Computed values

* SnTi3B [#221]: DFT-r2SCAN formation energy -0.53 eV/atom
* Bi2MgO4 [C2/m], Sc on Mg's site: a hydrogen-like model (on r2SCAN's band mass) (remark: a hydrogen-like estimate) HSE06 donor ionization energy 0.01 eV, ionisation energy of the defect's deepest level with respect to the nearer band edge (HSE06) 0.01 eV
* ThAl4C4 [P-3m1]: DFT-r2SCAN net magnetization 0.00 μ_B/atom
* NiMgK2F6 [#225]: r2SCAN+U density 3.58 g cm⁻³
* Mg2AlAsN4 [P1], (100) surface: DFT-r2SCAN (remark: may be polar) surface energy 1.72 J m-2
* Cu16Cd8Sn7GeTe32 [I-42m]: DFT-HSE06 calculated bandgap energy 0.63 eV
* (0 1 0) In3Pd2Mg surface [#63]: DFT-r2SCAN workfunction 4.28 eV
* Ti2MoZn [P4/mmm], (001) surface: the study of adsorption in HSE06 (starting from r2SCAN's structures) E_ads of CO (HSE06) -3.239 eV